Computed values

r²SCAN+rVV10 with HSE06 band edges run on film of tellurium (10-10) on scandium phosphate (100) finished: VBO (Te − ScPO4) = 3.84 eV, CBO (Te − ScPO4) = -2.46 eV
r²SCAN+rVV10 with HSE06 band edges run on F-43m ZnS(110) on Pnma Bi2S3(100) finished: VBO (ZnS − Bi2S3) = 0.0765 eV, CBO (ZnS − Bi2S3) = 1.85 eV
r²SCAN+rVV10 with HSE06 band edges run on film of rubidium tetrafluoroaluminate (111) on cubic carbon (100), fit 2 finished: VBO (RbAlF4 − C) = -4.50 eV, CBO (RbAlF4 − C) = -0.140 eV
r²SCAN+rVV10 with HSE06 band edges run on film of lead iodide (0001) [4H polytype] on PdP2O6 (210) finished: VBO (PbI2 − PdP2O6) = 0.742 eV, CBO (PbI2 − PdP2O6) = -1.01 eV
r²SCAN+rVV10 with HSE06 band edges run on film of Ca3SnO (110) on aluminum fluoride (10-14) finished: VBO (Ca3SnO − AlF3) = 9.16 eV, CBO (Ca3SnO − AlF3) = -1.35 eV
r²SCAN+rVV10 with HSE06 band edges run on Fm-3m CeO2(110) on Pnma Sb2S3(100) finished: VBO (CeO2 − Sb2S3) = -1.84 eV, CBO (CeO2 − Sb2S3) = -0.146 eV
r²SCAN+rVV10 with HSE06 band edges run on film of Bi2Te2S (0001) on cubic zinc sulfide (110) finished: VBO (Bi2Te2S − ZnS) = 1.07 eV, CBO (Bi2Te2S − ZnS) = -2.10 eV
r²SCAN+rVV10 with HSE06 band edges run on film of rhombohedral gallium oxide (01-12) on monoclinic HZO (001) [ferroelectric hafnia (100)] finished: VBO (Ga2O3 − HfZrO4) = 0.390 eV, CBO (Ga2O3 − HfZrO4) = -0.696 eV
r²SCAN+rVV10 with HSE06 band edges run on film of cadmium telluride (110) on calcium fluoride (110) finished: VBO (CdTe − CaF2) = 4.80 eV, CBO (CdTe − CaF2) = -3.40 eV
r²SCAN+rVV10 with HSE06 band edges run on film of HgCdTe2 (001) [zincblende (100)] on CaMg2Bi2 (10-11) finished: VBO (HgCdTe2 − CaMg2Bi2) = -1.09 eV, CBO (HgCdTe2 − CaMg2Bi2) = -1.22 eV
r²SCAN+rVV10 with HSE06 band edges run on film of Sb2AsS2 (20-1) on gallium arsenide (100), fit 2 finished: VBO (Sb2AsS2 − GaAs) = 0.0629 eV, CBO (Sb2AsS2 − GaAs) = -0.637 eV
r²SCAN+rVV10 with HSE06 band edges run on Fddd BaAu2P4(001) on Fm-3m ZrO2(110) finished: VBO (BaAu2P4 − ZrO2) = 3.02 eV, CBO (BaAu2P4 − ZrO2) = -1.21 eV
r²SCAN+rVV10 with HSE06 band edges run on film of ruthenium monosilicide (100) on AgScO2 (01-12) finished: VBO (RuSi − AgScO2) = 1.80 eV, CBO (RuSi − AgScO2) = -1.03 eV
r²SCAN+rVV10 with HSE06 band edges run on film of trigonal lanthanum oxide (0001) on ε-GaSe (0001) finished: VBO (La2O3 − GaSe) = -1.20 eV, CBO (La2O3 − GaSe) = 2.29 eV
r²SCAN+rVV10 with HSE06 band edges run on film of lanthanum rhodate (100) on boron phosphide (110) finished: VBO (LaRhO3 − BP) = -1.42 eV, CBO (LaRhO3 − BP) = -1.23 eV
r²SCAN+rVV10 with HSE06 band edges run on film of beryllium sulfide (110) on zinc oxide (10-10) finished: VBO (BeS − ZnO) = 0.424 eV, CBO (BeS − ZnO) = 1.98 eV
r²SCAN+rVV10 with HSE06 band edges run on film of copper indium oxide (11-20) on cubic lead titanate (110), fit 2 finished: VBO (CuInO2 − PbTiO3) = 0.899 eV, CBO (CuInO2 − PbTiO3) = -0.121 eV
r²SCAN+rVV10 with HSE06 band edges run on film of K2HgO2 (001) on indium phosphide (100) finished: VBO (K2HgO2 − InP) = -0.673 eV, CBO (K2HgO2 − InP) = 1.23 eV
r²SCAN+rVV10 with HSE06 band edges run on film of cobalt(II,III) oxide (100) on germanium (100) finished: VBO (Co3O4 − Ge) = -1.50 eV, CBO (Co3O4 − Ge) = 1.03 eV
r²SCAN+rVV10 with HSE06 band edges run on film of RbSmS2 (10-14) on thulium oxysulfide (0001), fit 2 (remark: 4f levels left out) finished: VBO (RbSmS2 − Tm2O2S) = 0.350 eV, CBO (RbSmS2 − Tm2O2S) = -0.693 eV
r²SCAN+rVV10 with HSE06 band edges run on film of aluminum arsenide (100) on tetragonal hafnium oxide (001) finished: VBO (AlAs − HfO2) = 4.25 eV, CBO (AlAs − HfO2) = -0.0752 eV
r²SCAN+rVV10 with HSE06 band edges run on film of lead selenide (110) on NbRuSb (110) finished: VBO (PbSe − NbRuSb) = -0.320 eV, CBO (PbSe − NbRuSb) = -1.00 eV
r²SCAN+rVV10 with HSE06 band edges run on film of zinc gallium telluride (100) on gallium antimonide (100) finished: VBO (ZnGa2Te4 − GaSb) = -0.506 eV, CBO (ZnGa2Te4 − GaSb) = 0.418 eV
r²SCAN+rVV10 with HSE06 band edges run on film of magnesium stannide (111) on copper gallium sulfide (101), fit 2 finished: VBO (Mg2Sn − CuGaS2) = 1.40 eV, CBO (Mg2Sn − CuGaS2) = -0.747 eV